Simulation summary

| Crystal | Space group | Case | Theory | Remark | CBM effective mass [m0] |
|---|---|---|---|---|---|
| ZrSiC2 | P6_3mc, No. 186 | - | revPBE | - | 0.48 |
| GaAl3N4 | Cm | -1.5% biaxial strain in the (001) plane | DFT (PBE) | - | 0.29 |
| GaTlO2 | P4mm, No. 99 | - | rev-vdW-DF2 | - | 0.25 |
| Zn2MgO3 | Cmc2_1, No. 36 | +2% biaxial strain in the (010) plane | DFT (PBE) | - | 0.23 |
| MgCdGa4O8 | F-43m | -1% uniaxial strain along [110] | AM05 | - | 0.24 |
| Sr2AlBiO6 | Fm-3m | at 6 GPa | DFT (PBEsol) | - | 0.20 |
| Al2GaF9 | P4/mmm, No. 123 | - | DFT (PBEsol) | - | 0.65 |
| Ti3Lu4O12 | R-3, No. 148 | - | DFT (PBEsol) | - | 1.34 |
| h-boron nitride | P6_3/mmc, No. 194 | - | GFN1-xTB (tight binding) | - | 0.71 |
| TiSiC2 | P3m1, No. 156 | +2.4% biaxial strain in the (0001) plane, other dimensions held | RPBE | doubtful | 0.34 |
| ordered Ca0.5Sr0.5SnO3 | P4/mmm, No. 123 | - | AM05 | - | 0.18 |
| Cu2ZnZrS4 | I-4 | - | PBE+rVV10L | - | 0.65 |